According to DFT (PBE), B7C3P7Si3 in R3m, no. 160 has a calculated density of 3.00 g/cm3, a decomposition energy (negative if stable) of 39 meV/atom, an energy of cohesion of 5.59 eV atom⁻¹ and an electronic DOS g(E_F) of 0.05 per eV per atom.
At the r²SCAN+U level, Li2FeSiO4 in I212121 shows a calculated density of 3.09 g/cm3 and a decomposition energy (negative if stable) of 24 meV/atom.
At the r²SCAN+U level, F6RuV in P-1, no. 2 shows a calculated density of 4.47 g/cm3 and a decomposition energy (negative if stable) of 12 meV/atom.
At the r2SCAN meta-GGA level, O6Os2Ra in P4/m, no. 83 shows a calculated density of 9.90 g/cm3, a decomposition energy (negative if stable) of 82 meV/atom, an energy of cohesion of 5.44 eV atom⁻¹ and an electronic DOS g(E_F) of 0.36 per eV per atom.
According to r2SCAN meta-GGA, O6Pb2SiTe in Pmc2_1, no. 26 has a calculated density of 6.06 g/cm3, a decomposition energy (negative if stable) of 47 meV/atom and an energy of cohesion of 4.71 eV atom⁻¹.
At the DFT (PBE) level, RbAgS in Cmcm shows a calculated density of 3.16 g/cm3, a decomposition energy (negative if stable) of -87 meV/atom and an energy of cohesion of 2.83 eV atom⁻¹.
According to r²SCAN+U, Fe7O8 in Immm, no. 71 has a calculated density of 5.45 g/cm3.
According to r2SCAN meta-GGA, α-lithium oxide has a calculated density of 2.08 g/cm3, a decomposition energy (negative if stable) of -734 meV/atom and an energy of cohesion of 3.98 eV atom⁻¹. When it is measured, the density is 2.02 g/cm³ and the cohesive energy is 278.83 kcal/mol, or 4.0304 eV per atom (single crystal, atomization enthalpy at 298.15 K).
At the DFT (PBEsol) level, NbP8Pd in P-31c, no. 163 shows a calculated density of 4.78 g/cm3 and an electronic DOS g(E_F) of 0.43 per eV per atom.
According to r2SCAN meta-GGA, ClF3Ge in R3m, no. 160 has a calculated density of 2.52 g/cm3 and a decomposition energy (negative if stable) of 16 meV/atom.
At the r²SCAN+rVV10 level, I7Sc3Se in P3m1, no. 156 shows a calculated density of 4.73 g/cm3, a decomposition energy (negative if stable) of 21 meV/atom and an energy of cohesion of 3.82 eV atom⁻¹.
According to r2SCAN meta-GGA, FeNb3Se6 in P6_322, no. 182 has a calculated density of 6.59 g/cm3, an energy of cohesion of 4.84 eV atom⁻¹ and an electronic DOS g(E_F) of 0.49 per eV per atom.
According to DFT (PBE), B5Cr2 in P-6m2, no. 187 has a calculated density of 4.92 g/cm3, a decomposition energy (negative if stable) of 47 meV/atom, an energy of cohesion of 5.98 eV atom⁻¹ and an electronic DOS g(E_F) of 0.39 per eV per atom.
At the r²SCAN+rVV10 level, half-Heusler LiMgBi in F-43m shows a calculated density of 5.18 g/cm3, a decomposition energy (negative if stable) of -78 meV/atom and an energy of cohesion of 2.52 eV atom⁻¹.
According to r2SCAN meta-GGA, GdPdSi in Pnma, no. 62 has a calculated density of 8.41 g/cm3, an energy of cohesion of 5.22 eV atom⁻¹ and an electronic DOS g(E_F) of 0.53 per eV per atom.
According to r²SCAN+U, Ca3Fe9O16 in Cm, no. 8 has a calculated density of 4.38 g/cm3 and a decomposition energy (negative if stable) of 74 meV/atom.